{"compound": "Hf9Zr5Ge2O32", "space_group": "P1", "method": "DFT-HSE06", "formation energy from the elements [eV/atom]": -3.35}
{"compound": "O₆TiY₃", "space_group": "Cmc2₁", "method": "r2SCAN+U", "mean atomic volume [Å³ per atom]": 13.3}
{"compound": "V3FeCoPd2Zn", "space_group": "P4mm", "system": "double counting: fixed, bands: pbesol, kelvin: 600", "method": "PBEsol+DMFT at 600 K with a fixed double counting, paramagnetic", "PM-state E_gap (DMFT) [eV]": 0.0, "DMFT mass enhancement": 1.79, "Sommerfeld coefficient γ per formula unit from DMFT [mJ/(mol K²)]": 42.7, "largest long-lived local moment along one axis in paramagnetic DMFT [μ_B]": 0.75, "largest unscreened (instantaneous) local moment along one axis within DMFT [μ_B]": 2.09}
{"compound": "AlCuFN", "space_group": "I-42d", "method": "DFT-HSE06", "theoretical min. direct gap [eV]": 2.42}
{"compound": "GeTcO4", "space_group": "Cmmm", "method": "Slack's formula on r2SCAN's elastic constants", "κL (Slack, 300 K) [W/m-K]": 21.4}
{"compound": "CrB-type BNi", "method": "DFT-r2SCAN", "net spin moment [μB/atom]": 0.00}
{"compound": "CsO₂Sc", "space_group": "I-42d", "method": "diffusion Monte Carlo on cohesion (with LDA's fixed nodes, against r2SCAN)", "DMC correction to E_coh [eV/atom]": -0.08}
{"compound": "Au₂O₅PtZr", "space_group": "Pm", "method": "DFT-r2SCAN", "largest atomic magnetic moment [μ_B]": 0.10, "magnetization [T]": 0.00, "unsigned degree of spin polarisation at EF [%]": 0.00, "energy advantage of parallel spin alignment over the best alternative arrangement [meV per magnetic atom]": 9}
{"compound": "CoO₄Sn", "space_group": "Pbcn", "method": "r2SCAN+U+rVV10", "theoretical electronic band gap [eV]": 1.32}
{"compound": "Ba₂Fe₂Mn₂O₁₁Sm₂", "space_group": "P-42m", "method": "DFT-r2SCAN", "formation energy from the elements [eV/atom]": -2.66}
{"compound": "Y2Fe3Ru", "space_group": "R-3m", "system": "(10-11) surface", "method": "DFT-PBEsol", "work function [eV]": 2.87}
{"compound": "NbPO5", "space_group": "C2221", "method": "a fit to the RPA's screening (on r2SCAN's bands)", "screening wave vector [Å⁻¹]": 1.41}